DFT results

Calculations on beta-Ga2O3 (under biaxial strain of +1.5% in the (010) plane) with r²SCAN yield a strain-induced change in total energy of 5.449 meV atom⁻¹ and a mean in-plane stress σ∥ (positive = tensile) of 5.535 GPa.
Calculations on Ti3ZrN2 (space group Amm2) with rSCAN (remark: doubtful: it includes the strain energy of another functional's geometry) yield a ΔEf of -1.4 eV per atom.
Calculations on AgPdLu2 (space group P4/mmm) with OFR2 yield a calculated electronic band gap of 0.0 eV.
With PET-MAD-S 1.6 (machine-learned potential), we obtain for HfMg2O4 (space group Fd-3m) (P = 16 GPa) a volume per atom of 10 Å³/atom.